According to PET-OMAD-S+D3(BJ) (machine-learned potential), wurtzite gallium arsenide (No. 186) (+1.5% (112̄0) biaxial strain) has a ΔE vs. the undeformed cell of 4.445 meV/atom and an avg. in-plane stress (+ = tension) of 2.113 GPa. According to DFT-r2SCAN, LiAgNaSb (No. 186) (-0.5% (0001) biaxial strain) has a ΔE vs. the undeformed cell of 0.315 meV/atom and an avg. in-plane stress (+ = tension) of -0.461 GPa. At the TM level, K2HfH6 (P-62m) (+1.5% biaxial strain in the (0001) plane) shows a ΔE vs. the undeformed cell of 1.371 meV/atom and an avg. in-plane stress (+ = tension) of 1.317 GPa. At the DFT-r2SCAN level, tetragonal KN3 (I4/mcm) (-3% uniaxial strain along [100]) shows a ΔE vs. the undeformed cell of 1.972 meV/atom and a σ (uniaxial, tension positive) of -1.287 GPa. At the DFT-PBEsol level, MgBe₃SeTe₃ (No. 160) (-1.6% strain applied along the [0001] axis) shows a ΔE vs. the undeformed cell of 2.079 meV/atom and a σ (uniaxial, tension positive) of -1.798 GPa. At the r²SCAN+D3(BJ) level, chloromagnesite (magnesium chloride) (under +3.6% shear between [11̄00] and [112̄0]) shows a ΔE vs. the undeformed cell of 2.594 meV/atom and a shear stress of 1.045 GPa. At the SevenNet-l3i5+D3(BJ) (machine-learned potential) level, Mo₃WSe₄Te₄ (No. 156) (under +2.25% shear between [11̄00] and [112̄0]) shows a ΔE vs. the undeformed cell of 0.992 meV/atom and a shear stress of 0.648 GPa. At the DFT-PBEsol level, Ga3NAs2 (I-4m2) (+1% biaxial strain in the (001) plane) shows a ΔE vs. the undeformed cell of 1.606 meV/atom and an avg. in-plane stress (+ = tension) of 1.407 GPa. At the DFT-HSE06 level, MnCo2Al (Fm-3m) (-0.8% biaxial strain in the (001) plane) (remark: doubtful) shows a ΔE vs. the undeformed cell of 0.228 meV/atom and an avg. in-plane stress (+ = tension) of -0.655 GPa. According to r²SCAN+D3(BJ), Bi₂OS₂ (No. 129) (-3% (110) biaxial strain) has a ΔE vs. the undeformed cell of 22.38 meV/atom and an avg. in-plane stress (+ = tension) of -5.944 GPa. At the PET-OMAD-S (machine-learned potential) level, PtSe (No. 160) (+3% (0001) biaxial strain) shows a ΔE vs. the undeformed cell of 12.98 meV/atom and an avg. in-plane stress (+ = tension) of 3.488 GPa. According to DFT-PBEsol, CsI₂ (No. 12) (+2% (100) biaxial strain) has a ΔE vs. the undeformed cell of 1.592 meV/atom and an avg. in-plane stress (+ = tension) of 0.231 GPa. According to DFT-PBEsol, IrNaTe₂ (No. 194) (-0.75% (0001) biaxial strain) has a ΔE vs. the undeformed cell of 1.135 meV/atom and an avg. in-plane stress (+ = tension) of -0.943 GPa. According to PET-MAD-S 1.6+D3(BJ) (machine-learned potential), scandium vanadate (No. 13) (-0.8% strain applied along the [010] axis) has a ΔE vs. the undeformed cell of 0.282 meV/atom and a σ (uniaxial, tension positive) of -1.149 GPa. According to DFT-PBEsol, ScInW2N6 (Pm) (-2% biaxial strain in the (100) plane) has a ΔE vs. the undeformed cell of 7.354 meV/atom and an avg. in-plane stress (+ = tension) of -4.152 GPa. According to EAM (force field), δ-Pd2Al3 (P-3m1) (-1% biaxial strain in the (11-20) plane) has a ΔE vs. the undeformed cell of -6.164 meV/atom and an avg. in-plane stress (+ = tension) of 2.715 GPa.